[r2SCAN meta-GGA] Pt2GeSi (Pmc21, No. 26), +3% biaxial strain in the (001) plane: longest Pt bond length in the first coordination shell = 3.068 angstrom, out-of-plane strain ε⊥ for the (001) orientation = -2.799 %
[GGA-PBE] PtPdNi2Si4 (Pm, No. 6), +2% biaxial strain in the (100) plane: longest Pt bond length in the first coordination shell = 2.896 angstrom, out-of-plane strain ε⊥ for the (100) orientation = -1.532 %
[GGA-PBE] PtNi3SiGe3 (Pm, No. 6), -2.4% uniaxial strain along [001]: longest Pt bond length in the first coordination shell = 2.899 angstrom, mean transverse strain ε_trans = 0.785 %
[GGA-PBEsol] Fe3PtNi8 (Pmmm, No. 47), +1.5% biaxial strain in the (001) plane: longest Pt bond length in the first coordination shell = 2.571 angstrom, out-of-plane strain ε⊥ for the (001) orientation = -1.794 %